{"formula": "tetragonal W2SO5", "sg": "P4mm, No. 99", "xc": "PBEsol", "hole conductivity effective mass (directional harmonic mean) [mₑ]": 1.255, "isotropic shear modulus μ (Hill approximation) [GPa]": 40.04, "isotropic Young's modulus in the Voigt–Reuss–Hill (VRH) scheme [GPa]": 96.56, "Voigt-Reuss-Hill Poisson ratio ν_VRH": 0.206, "highest phonon frequency at q = 0 for the cell used in the calculation [cm^-1]": 1047}
{"formula": "monoclinic Ga6P5Sb", "sg": "Cm, No. 8", "xc": "PBEsol", "hole conductivity effective mass (directional harmonic mean) [mₑ]": 0.185}
{"formula": "orthorhombic ordered Ga0.5Al0.5Sb", "sg": "Pmn2_1, No. 31", "xc": "MS1", "hole conductivity effective mass (directional harmonic mean) [mₑ]": 0.148}
{"formula": "In3AlGaP2As3", "sg": "Pm", "xc": "r2SCAN", "hole conductivity effective mass (directional harmonic mean) [mₑ]": 0.152, "formation energy referenced to the R3m phases of In3Ga2P2As3 and In3Al2P2As3 [meV per atom]": 0.772}
{"formula": "tetragonal Ag4Cl2IBr", "sg": "I-4, No. 82", "xc": "PBEsol+D3(BJ)", "remark": "doubtful: it relaxed to a cell whose proportions differ from the given one's by over 8%", "hole conductivity effective mass (directional harmonic mean) [mₑ]": 0.622, "highest phonon frequency at q = 0 for the cell used in the calculation [cm^-1]": 223.0}
{"formula": "HBiSe2O6", "sg": "Cc", "case": "sheet, 2 layers", "xc": "r2SCAN+D3(BJ)", "hole conductivity effective mass (directional harmonic mean) [mₑ]": 2.105}
{"formula": "trigonal cesium strontium manganese bromide Cs2SrMnBr6", "sg": "P-3m1, No. 164", "xc": "r2SCAN+rVV10", "remark": "doubtful", "hole conductivity effective mass (directional harmonic mean) [mₑ]": 1.929}
{"formula": "tetragonal CdNa2SiS4", "sg": "I-42m, No. 121", "xc": "PBEsol", "hole conductivity effective mass (directional harmonic mean) [mₑ]": 1.094}